When the reaction PhEt* → cyclo[C(CHCH3)CHCHCHCHCH]* + H* on Mo(321) (PhEt: ethylbenzene) is calculated with harmonic transition-state theory on rev-vdW-DF2 (remark: this method missed its lab check on barriers), the log₁₀ of the forward rate constant k_f (s⁻¹) at 200 °C is 11.9, the log₁₀ of the forward rate constant k_f (s⁻¹) at 300 °C is 12.1, the log₁₀ of the forward rate constant k_f (s⁻¹) at 400 °C is 12.3, the log₁₀(k_−1/s⁻¹), reverse step, per site with θ = 1 for each reacting adsorbate, T = 300 °C is 3.0 and the log10 of the reactive sticking probability at 300 °C is 0.0.
We ran harmonic transition-state theory on RPBE//rev-vdW-DF2 on the reaction cyclo[C(CH(CH3)2)CHCC(CH3)(O)CHCH]* + O* → cyclo[C(CH(CH2)(CH3))CHCC(CH3)(O)CHCH]* + OH* on Ru(10-15) and found that its log10(k_f/s⁻¹) at 200 °C, per site at unit coverages is -3.4, its log10(k_f/s⁻¹) at 300 °C, per site at unit coverages is -0.6, its log10(k_f/s⁻¹) at 400 °C, per site at unit coverages is 1.3 and its log₁₀(k_−1/s⁻¹), reverse step, per site with θ = 1 for each reacting adsorbate, T = 300 °C is -0.8.